Calculated properties

1. amorphous Ga-Zn mixed oxide with a molar Ga-to-Zn ratio of 1:2, O atom (bonded to 1 Ga and 3 Zn; 3.19 Å from the defect) at interstitial H (charge +1; as a hydroxyl; nearest metals Zn at 2.5 Å, Zn at 2.7 Å, Zn at 2.8 Å, Ga at 2.8 Å and Ga at 3.1 Å): r2SCAN (remark: not checked against measurements; a learned potential made the glass; includes a lasting rearrangement of the glass; without the cell's charged background, about 0.2 eV higher per unit of positive charge; with the core hole its sign may differ) O 1s XPS binding energy shift (initial-state approximation) referenced to the mean of all O sites in the defect-free film -0.11 eV, initial-state O 1s core-level shift (CLS) from the same atom's binding energy in the pristine structure -0.01 eV
2. bare W(110) versus amorphous SiO2 with 4.1 OH per nm², initial uptake of tricarbonyl(trimethylenemethane)ruthenium after the inhibitor 3-hexyne (100 Pa; a layer with a one-molecule gap in each cell wherever it stays), precursor at 10 Pa: transition-state theory on r2SCAN+rVV10 (no better than guessing on published processes) (remark: this method missed its lab check on sticking probabilities; first steps on ideal surfaces, not a film's selectivity; one patch of a glass that a learned potential made; the reference surface relaxed to a lower form; the slab has a lower form; this approach missed its lab check on selectivity; uptake on W(110) is rough) orders of magnitude by which uptake on W(110) is faster than on SiO2 at 150 °C 6.0
3. SiHMe3 adsorbed on bare Ru(0001), coverage 0.99 per nm², reacted: split into SiC3H9 (on Ru) and H (on Ru), 1 Si-H bond opened: rev-vdW-DF2 (remark: the same calculation in r2SCAN+rVV10 missed its lab check; other products may be lower) adsorption energy of the reacted state relative to the gas-phase molecule (negative if exothermic) -1.81 eV
4. clean W(110), reaction Mo(CO)6 → Mo(CO)5* + CO* at a full inhibitor layer of trimethoxy(propyl)silane (bound by Si(nPr)(OMe)3 → SiC5H13O2* + CH2O* + ½ H2; 2.0 per nm²), A = 1.48 nm², P = 10 Pa: transition-state theory on r2SCAN+rVV10 (remark: not checked against measurements; a higher saddle may lie on the way; the inhibitors move aside, over an unknown barrier; with estimated vibrations) lg(r_f / s⁻¹) per site, reverse reaction excluded, T = 250 °C 4.2
5. GaN (wurtzite), Sc content 50% of cation sites, film orientation (0001), -3% biaxial strain, single quasi-random Ga24Sc24N48 supercell, lowest unconstrained path located for switching 48 formula units: HSE06 on r2SCAN+rVV10 geometries calculated bandgap energy (at the transition state) 3.8 eV
6. AlH(CH3)Br adspecies on the Al termination of Al3Ti(110): RPBE//rev-vdW-DF2 (remark: the same calculation in rev-vdW-DF2 missed its lab check on binding energies) ΔG_ads (harmonic approximation, 200 °C, 10 Pa) 0.17 eV, ΔG_ads (harmonic approximation, 300 °C, 10 Pa) 0.44 eV, ΔG_ads (harmonic approximation, 400 °C, 10 Pa) 0.71 eV
7. bare Mo(110), reaction MoOCl4 → MoOCl3* + Cl* at a full inhibitor layer of 3-hexyne (bound by hexyne → C6H9* + ½ H2; 3.3 per nm²), less one molecule per cell,, 1.54 nm² cell, gas at 10 Pa: transition-state theory on r2SCAN+rVV10 (remark: not checked against measurements; an upper limit; with estimated vibrations) decadic logarithm of the reaction probability per incident molecule at 400 °C 0.0
8. α-cristobalite SiO2(101) with 4.9 F per nm², etch step (*O)SiF3 + COF2(g) → *OCOF + SiF4(g) (COF2 breaking the last Si-O back bond; once the site has reacted with 2 HF), 1.63 nm² cell: RPBE//r2SCAN+rVV10 (remark: r2SCAN+rVV10 missed its lab check on barriers) barrier height ΔE‡ above the adsorbed pre-reaction complex 2.80 eV, E_TS (relative to separated reactants) 2.81 eV, E(TS) − E(adsorbed products) 2.80 eV
9. zinc-blende InP (space group F-43m), Pd on In's site, in the growth that favours it most, with chemical potentials relative to the elements of -0.83 eV for Pd and -0.38 eV for In: r2SCAN+rVV10 with HSE06 band edges (remark: not checked against measurements) formation energy E_f of the defect with charge +1 for a Fermi level at the top of the valence band 2.26 eV, formation energy E_f of the defect with charge 0 for a Fermi level at the top of the valence band 2.60 eV, formation energy E_f of the defect with charge -1 for a Fermi level at the top of the valence band 3.32 eV, formation energy E_f of the defect with charge -2 for a Fermi level at the top of the valence band 4.60 eV, formation energy E_f of the defect with charge -3 for a Fermi level at the top of the valence band 6.49 eV, formation energy with the Fermi level at midgap 2.60 eV
10. a-InGaZnO4 at a low density of 5.24 g/cm³, O atom (bonded to 1 In, 1 Ga and 1 Zn at 1.83 to 2.10 Å), quenched structure 1, no defects: HSE06 on r2SCAN geometries (remark: such values missed their lab check; a learned potential made the glass) oxygen-17 quadrupolar coupling C_Q 5.68 MHz
11. gas-phase dissociative ionization e⁻ + c-C2H4O → C2H3O (SMILES [CH]1CO1) + H⁺ + 2 e⁻, parent molecule: ethylene oxide: B2GP-PLYP-D3(BJ)//ωB97X-D3(BJ) (remark: this method's mean absolute error is over its lab check's limit) thermochemical threshold at 0 K 17.91 eV
12. SbBr3 on the bare copper (111) surface, molecularly adsorbed at 1.14 per nm²: vdW-DF2 (remark: the same calculation in r2SCAN+rVV10 missed its lab check; at best metastable, as a reacted form is lower in r2SCAN+rVV10) adsorption energy (negative if bound) -0.54 eV